DFT results

## ZnAg₂GeS₄ (P4̄2m)
r²SCAN results
shear modulus: 20 GPa
Young's modulus: 56 GPa

## Bi₂NaSb₃O₁₁ (Pn3̄)
r²SCAN results
shear modulus: 60 GPa
Young's modulus: 155 GPa

## NbAl₂LiN₄ (P2₁)
r²SCAN results
shear modulus: 76 GPa
Young's modulus: 193 GPa

## BaSn2P2 (R-3m)
r2SCAN+rVV10 results
shear modulus: 35 GPa
Young's modulus: 84 GPa

## MoNbF₈ (Cmmm)
r2SCAN+U+rVV10 results
shear modulus: 41 GPa
Young's modulus: 103 GPa

## Ag₃CsS₂ (P3̄m1)
r²SCAN results
shear modulus: 7 GPa
Young's modulus: 18 GPa

## Rb3Bi2As5 (P41)
r2SCAN+rVV10 results
shear modulus: 4 GPa
Young's modulus: 12 GPa

## GaY₂P (Cmcm)
r²SCAN results
shear modulus: 51 GPa
Young's modulus: 125 GPa

## ZnMgB₂₄C₄ (Imm2)
r²SCAN results
shear modulus: 208 GPa
Young's modulus: 483 GPa

## MoAlO₃ (R3m)
r2SCAN+U results
shear modulus: 88 GPa
Young's modulus: 233 GPa

## LiSi3B (Pnma)
r²SCAN results
shear modulus: 80 GPa
Young's modulus: 187 GPa

## Zn₂CaSrO₄ (P2₁/c)
r²SCAN results
shear modulus: 55 GPa
Young's modulus: 135 GPa